Calculated properties

CaF2 (calcium difluoride) in Fm-3m, #225, As_{F} by DFT-HSE06 (remark: the host's gap may be too narrow) → transition level ε(+4/+3) measured from the VBM 3.56 eV, transition level ε(+4/+3) measured down from the CBM 5.89 eV, transition level ε(+3/+2) measured from the VBM 3.82 eV, transition level ε(+3/+2) measured down from the CBM 5.62 eV, acceptor ionization energy (0/−1) 6.20 eV, transition level ε(0/−1) measured down from the CBM 3.25 eV
Si–Si scission by OH⁻(aq) at Si(OH)-Si in the Si(100) cluster model (dimer backbond, H-terminated Si9 cage), 3 added explicit waters, c(etchant) = 1 mol/L, along the associative path by LC-ωPBE-D3(BJ)/SMD//B3LYP-D4 (remark: this method missed its lab check) → free energy of the product complex with respect to the isolated reactants at 25 °C -83.3 kJ mol⁻¹
the gas-phase reaction GaEt3(OH2) → GaEt3 + H2O by a collision-limit estimate on PBE0-D3(BJ) (remark: not checked against measurements; at the collision or kT/h limit) → upper bound on log10(k∞/s⁻¹) at 300 °C 13.1
gas-phase reaction WCl5 + Si(OH)(OSiH3)3 → W(OH)Cl4 + SiCl(OSiH3)3, second reactant: a molecular model of a lone silanol; surface modeled: silica by ωB97M-V//ωB97X-D3(BJ) (remark: not checked against measurements; strong spin-orbit coupling is left out) → 298 K reaction enthalpy -5.5 kJ mol⁻¹, Gibbs free energy of reaction at 100 °C and 1 bar -11.6 kJ mol⁻¹, Gibbs free energy of reaction at 200 °C and 1 bar -13.3 kJ mol⁻¹, Gibbs free energy of reaction at 300 °C and 1 bar -15.0 kJ mol⁻¹, Gibbs free energy of reaction at 400 °C and 1 bar -16.7 kJ mol⁻¹
net deposition reaction Mo(CO)6 (g) + 4 SiH3Cl (g) -> MoSi2 (s) + 2 SiCl2 (g) + 6 CO (g) + 6 H2 (g) by ωB97M-V with measured sublimation enthalpies and rev-vdW-DF2's formation energy of the solid (remark: this method missed its lab check) → heat of reaction at 298 K (ΔH) 3.20 eV
gas-phase reaction BMe2(OiPr) → BMe2(OH) + propene by transition-state theory on CCSD(T)//PBE0-D3(BJ) (remark: not checked against measurements) → common logarithm of the unimolecular rate coefficient in the high-pressure limit (s⁻¹), 200 °C -15.1, common logarithm of the unimolecular rate coefficient in the high-pressure limit (s⁻¹), 300 °C -10.1, common logarithm of the unimolecular rate coefficient in the high-pressure limit (s⁻¹), 400 °C -6.5
gas-phase dissociative ionization e⁻ + WF6(NHMe2) → WF6 + HNMe2⁺ + 2 e⁻ by ωB97M-V//ωB97X-D3(BJ) (remark: not checked against measurements) → thermochemical threshold at 0 K 8.88 eV
Si(100)-(2×1) passivated with one F per dimer atom (two per dimer), etch step (*Si)2SiF2 → the surface without it + SiF2(g) (SiF2 leaving; once the site has reacted with 1 F2), periodic surface cell, 1.18 nm² in area by HSE06-D3(BJ)//r2SCAN+rVV10 with a ωB97M-V cluster correction (remark: r2SCAN+rVV10 missed its lab check on barriers; the saddle may be that of another motion) → activation energy 2.73 eV, activation energy of the reverse reaction, measured from the adsorbed products 0.16 eV, effective activation energy E_a,eff (largest uphill climb from any state to a later one, desorption included) 3.06 eV
SiGe:C (F-43m, N_C = 8.7×10²⁰ cm⁻³, 3.7% of Si sites), ordered alloy, neutral dopants in a periodic supercell, undoped r2SCAN lattice parameters, without SOC by TASK on r2SCAN geometries (remark: not checked against measurements) → doping-induced energy shift of the bottom level of the split CB edge manifold -0.084 eV, spectral weight of the lowest level of the split conduction band edge 16 %, energy shift on doping of the second-lowest component of the split conduction band minimum 0.019 eV, Bloch spectral weight of the next-to-lowest level of the split CB edge 81 %
amorphous 1:1:2 indium-gallium-zinc oxide, O atom (neighbours Zn at 1.95 Å (which has 5 O), Zn at 1.99 Å (4 O), In at 2.10 Å (5 O), Zn at 2.12 Å (4 O)), defect-free quenched configuration #3, spectral broadening 1 eV, measured ZnO peak used as the energy calibration standard by r2SCAN with half a core hole (remark: such values missed their lab check; a learned potential made the glass) → oxygen K-edge photoabsorption onset (defined by σ reaching 0.25 Mb) 531.72 eV, O K-edge XAS centroid (528–548 eV) 538.68 eV, energy position of peak 1 of 2 in the O K-edge X-ray absorption near-edge structure 535.8 eV, photon energy of O K-edge absorption peak 2 of 2 545.4 eV
third transition state for cleavage of the Si–N bond in the SiCN cluster model Si(NH2)3-N(CH3)SiH3 by HF2⁻ in aqueous solution, 3 further explicit waters, etchant at 1 mol/L, associative path; at this point: H transfer by ωB97M-V/SMD//B3LYP-D4 → Si-N Wiberg bond order (bond to the leaving group) 0.39, q_IAO(central Si) 1.77 e, net atomic charge of the leaving N from IAO population analysis -0.82 e
the reaction SiH(CH3)3* → SiH(CH3)2* + CH3* on Co(0001) by r2SCAN+rVV10//rev-vdW-DF2 (remark: the same calculation in rev-vdW-DF2 missed its lab check; it probably has a faster way to split) → barrier height from the adsorbed reactant to the transition state 1.17 eV, TS energy vs. gas-phase reactant 0.71 eV
Ir (iridium), Co_{Ir} by DFT-PBEsol (remark: this method missed its lab check) → principal value of the isotropic elastic dipole tensor, P (positive = expansive) -7.6 eV
the reaction CH2CHCHCH2* + O* → CH2CHCCH2* + OH* on Mo(110) by r2SCAN+rVV10//rev-vdW-DF2 (remark: the same calculation in rev-vdW-DF2 missed its lab check) → activation energy E_a (reference: reactants adsorbed separately) 1.47 eV
isolated system of one neutral barium atom and one neutral iridium atom, lowest-energy electronic solution found, vs. two non-interacting atoms by scalar-relativistic Hartree-Fock (remark: not checked against measurements) → two-body interaction energy at 0.9 Å separation 545.1 eV, two-body interaction energy at 1 Å separation 342.4 eV, two-body interaction energy at 1.1 Å separation 215.0 eV
sphalerite-type GaN with Li and Zr occupying 4.17% and 8.33% of the cation sublattice, respectively, cell and ions relaxed to zero stress, single Ga42Zr4Li2N48 SQS cell by HSE06 on r2SCAN+rVV10 geometries (remark: this method missed its lab check) → calculated electronic band gap (counting any defect levels) 2.48 eV
gaseous AlCl(OiPr)⁻, singlet, anion of: chloro(isopropoxo)aluminium by ωB97X-D3(BJ) → d(Al–Cl) 2.337 Å, d(Al–O) 1.767 Å, bond angle ∠(Cl–Al–O) 99 deg
the gas-phase dissociative electron attachment e⁻ + GeCl3I → GeCl3 + I⁻ by ωB97M-V//ωB97X-D3(BJ) (remark: not checked against measurements) → thermochemical threshold at 0 K -0.50 eV
the reaction SiH2F2* → SiH2F* + F* on Si/Ti-terminated C54-TiSi2(131) (axes a < b < c) by r2SCAN+rVV10//rev-vdW-DF2 (remark: not checked against measurements) → Δ_rE for separately adsorbed species -0.98 eV
Co_3 cluster adsorbed on Al(111), putative global minimum, unreacted with the surface by RPBE (remark: the same calculation in r2SCAN+rVV10 missed its lab check; rests on an intact structure that is metastable against reacting with the surface) → binding energy per atom relative to isolated adatoms (positive = bound) 0.43 eV, single-atom removal energy, referenced to an isolated adatom on the surface 0.82 eV, energy per atom relative to the bulk metal 0.79 eV, E_b/n relative to isolated gas-phase atoms (positive = bound) 3.56 eV
hydroxylated (1-102) face of α-Al2O3 with 4.1 singly coordinated and 4.1 multiply coordinated OH groups per nm², band of the O-H stretch of OH bonded to Al (5 modes per cell), computational cell 1.2 nm² in area by r2SCAN+rVV10 → d_avg of the bonds involved in the stretching mode 0.958 Å, Cartesian spring constant between the bonded atoms along the internuclear axis 51.0 eV/Å²
PO_ads on rhodium (211) by rev-vdW-DF2 → net atoms-in-molecules (AIM) charge of the adsorbate -0.17 e, work function change upon adsorption at one adsorbate per 1.07 nm² 0.28 eV, upper end of the adsorbate's harmonic vibrational spectrum 980 cm^-1
Si2CN4 (silicon carbodiimide nitride) in Aea2, #41, O_{N}, substitutional site 8b, coordination number 1 with C ligands, mean bond length at the site 1.21 Å by DD-RSH-CAM → minimum O–C interatomic distance in charge state +1 1.19 Å, O off-site displacement, q = +1 0.05 Å, minimum O–C interatomic distance in charge state 0 1.31 Å, O off-site displacement, q = 0 0.12 Å, minimum O–C interatomic distance in charge state -1 1.36 Å, O off-site displacement, q = -1 0.36 Å
gas-phase ion-pair formation e⁻ + IrMeCl → IrMe⁺ + Cl⁻ + e⁻ by ωB97M-V//ωB97X-D3(BJ) (remark: not checked against measurements; a ground state's spin is unsure) → thermochemical threshold at 0 K 8.07 eV